formula	symmetry	system	functional	remark	result
beta-MoB2	R-3m	Cd substituting for Mo, 1 in 8	r²SCAN	-	near-Fermi-level density of states (DOS, window half-width ≈ 0.4 eV) 0.241 states/eV per atom
Si5C3	P3m1	neutral point defect Li_{i}, simulation box of 32 atoms	DFT-LDA	-	near-Fermi-level density of states (DOS, window half-width ≈ 0.4 eV) 0.150 states/eV per atom
RuPtAl2	P4/mmm	point defect Au_{Pt}, 1 out of 8	optB86b-vdW	-	near-Fermi-level density of states (DOS, window half-width ≈ 0.4 eV) 0.241 states/eV per atom
La3Sn4Bi	I4/mcm	Mg substituting for Sn, 1 in 16	r2SCAN+SOC	-	near-Fermi-level density of states (DOS, window half-width ≈ 0.4 eV) 0.534 states/eV per atom
BaCoGa6	P4/mmm	Cu substituting for Co, 1 in 4	GGA-PBEsol	-	near-Fermi-level density of states (DOS, window half-width ≈ 0.4 eV) 0.436 states/eV per atom
KTlAu2Te2	P-3m1	neutral point defect V_{Au}, simulation box of 24 atoms	optB88-vdW	-	near-Fermi-level density of states (DOS, window half-width ≈ 0.4 eV) 0.191 states/eV per atom
Y4MnRe5Ni2Si8	I-42m	-	HSE	doubtful: the cell isn't fully relaxed	near-Fermi-level density of states (DOS, window half-width ≈ 0.4 eV) 0.428 states/eV per atom; near-E_F spin polarization -1.72 %; largest local spin magnetic moment μ_spin 3.797 Bohr magnetons; excess enthalpy over a mechanical mixture of P-4m2 Y2Mn3NiSi4 and P-4m2 Y2Re3NiSi4 -8.797 meV per atom
Sn3Si8C3	Cm	-	r²SCAN	-	near-Fermi-level density of states (DOS, window half-width ≈ 0.4 eV) 0.159 states/eV per atom
Hf2IrAl3	P6_3/mmc	neutral point defect Al_{Ir}, simulation box of 36 atoms	HSE	-	near-Fermi-level density of states (DOS, window half-width ≈ 0.4 eV) 0.546 states/eV per atom
CaAgF4	I4/mcm	point defect Br_{F}, 1 out of 16	AM05	doubtful: the average over energy may be far from the value at the Fermi level itself, and can even change the other way	near-Fermi-level density of states (DOS, window half-width ≈ 0.4 eV) 0.426 states/eV per atom
Sr2Pt3AuAs4	P-4m2	neutral point defect Sr_{Au}, simulation box of 40 atoms	optB88-vdW	-	near-Fermi-level density of states (DOS, window half-width ≈ 0.4 eV) 0.361 states/eV per atom
Ca5Ag2Cd	Fmmm	point defect Hg_{Ag}, 1 out of 8	HSE	-	near-Fermi-level density of states (DOS, window half-width ≈ 0.4 eV) 0.583 states/eV per atom